Formula, Symmetry, Case, Functional, EA [eV]
trisilicon tetranitride (Si3N4), -, "slab model of the (0001) surface, slab thickness of about 7 Å", HSE06@PBE, 3.32
4H-carborundum, -, "(10-10) surface plane, slab thickness 5.3 Å, H-passivated", HSE06@PBE, 1.52
trigonal ordered Mg0.25Zn0.75O, "P3m1, #156", "(11-20) surface plane, thickness t = 4.9 Å", DFT-PBEsol, 3.97
rhombohedral GaAlO3, "R-3, #148", "(10-11) surface plane, thickness t = 8.1 Å", DFT (LDA), 5.01
tetragonal Si2CGe, "I-42d, #122", "(110) surface plane, thickness t = 8.8 Å", rev-vdW-DF2, 4.90
indium(II) sulfide (InS), -, isolated sheet, DFT-PBEsol, 3.74
NiAs-type magnesium telluride, -, "(10-10) surface plane, thickness t = 14.5 Å", DFT-HSE06, 4.19
gamma-tellurium(IV) oxide, "P212121, #19", "(001) surface plane, thickness t = 17.6 Å", DFT-PBE, 3.95